Calculated properties

compound & case & method & remark & result \\
\hline
bare NiSi(010), in the setting Pnma, whose b is the shortest axis & Cl atom (bonded to P, and to Ni of the surface; one of 2 alike) of intact adsorbed PCl3, coverage 0.89 per nm² & r2SCAN ΔSCF on r2SCAN+rVV10 geometries & its lab check passed, but had no case like this; the thin slab distorts; the surface is metastable, as it has a lower form; at best metastable, as a reacted form is lower & Cl 2p3/2 BE (vs. EF, one-point calibration to experiment) 198.35 eV \\
H elimination from Mo((CH₃)₃CN)2(N(CH₃)₂)2* to Mo(CH₃C(CH₂)(CH₃)N)((CH₃)₃CN)(N(CH₃)₂)2* + H* on the Mo(321) slab precovered by 5.4 CH₃ species per nm² & cell cross-section 1.67 nm^2 & RPBE//rev-vdW-DF2 & the layer rearranges into a higher form than its reference, and a lower one may exist; an adsorbed state may be short-lived; the search may have missed a lower arrangement of the layer; the reactant is unbound in this method, so this means little & intrinsic activation energy of the surface step, from the adsorbed reactant 0.65 eV \\